{"formula": "B2 Mo0.5W0.5", "xc": "SevenNet-0 (machine-learned potential)", "energy of mixing from Mo and W in the Im-3m structure [meV/atom]": -25.43}
{"formula": "V3MoCo4Si4", "sg": "P-43m", "xc": "PBE", "volume [Å³/atom]": 13.5}
{"formula": "Fe-Co compound Fe5Co2", "sg": "C2/m, monoclinic", "case": "(110) slab, 11.5 Å slab", "xc": "MEAM (force field)", "surface energy [J/m2]": 2.42}
{"formula": "HfSiO4", "sg": "P21", "case": "Fe substituting for Si (site 1 of 2), 1 in 4", "xc": "PBEsol", "remark": "doubtful", "substitution energy [eV]": 6.06}
{"formula": "Bi3SbS2Te4", "sg": "Cm, monoclinic", "case": "(010) slab, 4.2 Å slab", "xc": "LDA", "electron affinity [eV]": 3.82}
{"formula": "ordered Cd0.2Hg0.8Te", "sg": "I-4m2, tetragonal", "xc": "SevenNet-l3i5 (machine-learned potential)", "lowest optical phonon at the zone centre (negative if imaginary) [cm⁻¹]": 19.50}
{"formula": "Co-Au compound Co3Au", "sg": "Pm-3m, cubic", "xc": "SevenNet-0 (machine-learned potential)", "formation energy [eV/atom]": 0.21}
{"formula": "Ga4TeSe2S", "sg": "P3m1, trigonal", "case": "nitrogen replacing sulfur (N_S), 1 of 4 replaced", "xc": "PBE+D3(BJ)", "remark": "doubtful", "calculated widest gap near the Fermi level [eV]": 0.243}
{"formula": "B1 LiH", "case": "neutral hydrogen vacancy defect (v_H), 54-atom simulation cell, Li-rich chemical potentials", "xc": "PBE", "formation energy [eV]": 0.54}
{"formula": "thallium gallium selenide (TlGaSe2)", "sg": "I4/mcm, tetragonal", "case": "(100) slab, 7.8 Å slab", "xc": "PBEsol", "electron affinity [eV]": 4.79}
{"formula": "Mo3SSe5", "sg": "Cm", "case": "sheet, 3 layers", "xc": "optB88-vdW", "remark": "doubtful: it includes the strain energy of another functional's geometry", "cleavage energy [J/m2]": 0.36}
{"formula": "yttrium scandium indium nitride (Y2ScInN4)", "sg": "R-3m, rhombohedral", "xc": "SevenNet-l3i5 (machine-learned potential)", "lowest optical phonon at the zone centre (negative if imaginary) [cm⁻¹]": 93.35}
{"formula": "Al5GaSe3S3", "case": "2D sheet", "xc": "RPBE", "remark": "doubtful: it includes the strain energy of another functional's geometry", "energy of mixing from Ga2SeS and Al2SeS as such sheets [meV/atom]": 3.806}
{"formula": "wurtzite SiC", "xc": "HSEsol", "calculated widest gap near the Fermi level [eV]": 3.088, "calculated gap between filled and empty levels [eV]": 3.088, "experiment": "band gap = 3.2 eV (2H)"}
{"formula": "ordered In0.5Ga0.5As", "sg": "Pmn21, orthorhombic", "case": "(100) slab, 6.2 Å slab", "xc": "HSEsol", "calculated smallest direct gap [eV]": 0.919, "experiment": "bulk In0.5Ga0.5As (alloy, F-43m): band gap = 0.81 eV"}
{"formula": "TiMoN2O2", "sg": "C2/m, monoclinic", "case": "(001) slab, 18.9 Å slab", "xc": "r2SCAN", "ionization energy [eV]": 6.61}
{"formula": "Ga2CS", "sg": "R3m, rhombohedral", "case": "(11-20) slab, 3.5 Å slab", "xc": "PBE+D3(BJ)", "ionization energy [eV]": 5.45}
{"formula": "C15 ScNi2", "case": "iron replacing nickel (Fe_Ni), 1 of 16 replaced", "xc": "r2SCAN", "substitution energy [eV]": 0.60}
{"formula": "TaPtS3Se", "sg": "Pm, monoclinic", "case": "2D sheet, 1 layer thick", "xc": "LDA", "density of states within about 0.2 eV of the Fermi level [states/eV per atom]": 0.645}
{"formula": "CoCu", "sg": "P-6m2", "xc": "PBEsol", "elastic constant C12 [GPa]": 176.7, "elastic constant C13 [GPa]": 102.4, "elastic constant C33 [GPa]": 330.6, "elastic constant C44 [GPa]": 52.95, "largest spin moment on one atom [μB]": 1.532}
{"formula": "PbSnSSe", "sg": "R3m, rhombohedral", "case": "(11-20) slab, 6.4 Å slab", "xc": "HSE03", "electron affinity [eV]": 3.88}
{"formula": "titanium iridium oxide (TiIrO4)", "sg": "Cmmm, orthorhombic", "case": "neutral iridium vacancy defect (v_Ir), 24-atom supercell, referenced to the pure elements", "xc": "PBE", "formation energy [eV]": 3.12}
{"formula": "MgSn3O4", "sg": "Cm", "case": "sheet, 2 layers", "xc": "r²SCAN+D3(BJ)-ATM", "calculated band gap [eV]": 0.00}
{"formula": "Sn2GeSe6", "sg": "C2/m, monoclinic", "case": "2D sheet, 1 layer thick", "xc": "r²SCAN+D3(BJ)", "mean distance to the nearest neighbour [Å]": 2.629, "height between the outermost atoms [Å]": 3.206, "lattice constant a [Å]": 3.746, "lattice constant b [Å]": 19.47}
{"formula": "GeSiC", "sg": "P3m1, trigonal", "xc": "rVV10", "density of states within about 0.4 eV of the Fermi level [states/eV per atom]": 0.192}
{"formula": "TaNbC2", "sg": "C2/m", "xc": "PET-OMAD-S (machine-learned potential)", "formation energy [eV/atom]": -0.66}
{"formula": "Tl3AsSeS2", "sg": "Cm, monoclinic", "xc": "r2SCAN", "density [g/cm³]": 6.901, "mean distance to the nearest neighbour [Å]": 2.610, "lattice constant a [Å]": 7.220, "lattice constant c [Å]": 6.076, "β of the conventional cell [°]": 117.4, "mean distance from Se to its nearest neighbour [Å]": 2.420}
{"formula": "zinc-blende InSb", "sg": "F-43m", "case": "(110) surface, 14.1 Å film", "xc": "r2SCAN", "remark": "doubtful: it includes the strain energy of another functional's geometry", "surface energy [J/m2]": 0.44}
{"formula": "chalcopyrite CuInS2", "sg": "I-42d", "case": "(110) surface, 3.9 Å film", "xc": "HSE06", "electron affinity [eV]": 3.73, "experiment": "CuInS2 (chalcopyrite, I-42d): electron affinity = 4.04 eV"}
{"formula": "lithium strontium titanium hydride (LiSrTiH6)", "sg": "F-43m, cubic", "case": "cadmium replacing lithium (Cd_Li), 1 of 4 replaced", "xc": "r2SCAN", "net spin moment of the cell [μB]": 5, "largest spin moment on one atom [μB]": 0.693}
{"formula": "Sb2Se2Te", "sg": "R3m, rhombohedral", "case": "2D sheet, 3 layers thick", "xc": "HSE06@PBE", "remark": "doubtful", "ionization energy [eV]": 5.43}
{"formula": "ordered Cd0.5Hg0.5S", "sg": "P3m1, trigonal", "xc": "PBE", "lattice constant a [Å]": 4.224, "lattice constant c [Å]": 6.876}